DFT results

## ferroelectric NbLiO$_{3}$ (R3c, No. 161), point defect $\mathrm{Fe_{i}}$
r²SCAN results
remark: the guest may have taken a host atom's site
minimum Fe–O interatomic distance in charge state +5: 1.80 angstrom
minimum Fe–O interatomic distance in charge state +3: 1.94 angstrom
minimum Fe–O interatomic distance in charge state +2: 2.03 angstrom
minimum Fe–O interatomic distance in charge state +1: 2.00 angstrom